First-principles data

Sn16ZnMg15O48 (space group R3) / r2SCANh / total magnetic moment per atom: 0.00 μB per atom
AlGa2Ho6 (space group Immm) / r²SCAN (remark: 4f moments left out) / total magnetic moment per atom: 0.00 μB per atom
ScNiMg2PO3 (space group P4/nmm) / r²SCAN / total magnetic moment per atom: 0.00 μB per atom
anti-ThCr2Si2-type BiLa2O2 / r²SCAN / total magnetic moment per atom: 0.00 μB per atom
Rh2Nb4Te13 (space group C2/m) / r2SCAN+D4 / total magnetic moment per atom: 0.00 μB per atom
Zn3Te2Se (space group Cc) / r2SCANh / total magnetic moment per atom: 0.00 μB per atom
Sn2Ti3O10 (space group Cmm2) / r2SCAN+rVV10 / total magnetic moment per atom: 0.00 μB per atom
Sn2Cd2As3P (space group C2) / HSE06+D3 / total magnetic moment per atom: 0.00 μB per atom
alpha-SrSiO3 (space group C2/c) / HSEsol / total magnetic moment per atom: 0.00 μB per atom
LuSeO3Cl (space group Pnma) / HSE06 / total magnetic moment per atom: 0.00 μB per atom
Pt7Mg12Sr2 (space group P-6) / r²SCAN / total magnetic moment per atom: 0.00 μB per atom
V3SeCl7 (space group P3m1) / r²SCAN / total magnetic moment per atom: 0.00 μB per atom
SnLa16Si23O72 (space group Cm) / r²SCAN / total magnetic moment per atom: 0.00 μB per atom
LaIn4 (space group Imma) / r2SCAN+rVV10 / total magnetic moment per atom: 0.00 μB per atom
W3B2 (space group I4_1/amd) / r²SCAN / total magnetic moment per atom: 0.00 μB per atom
InSc7Y8O24 (space group P-1) / r2SCAN0 / total magnetic moment per atom: 0.00 μB per atom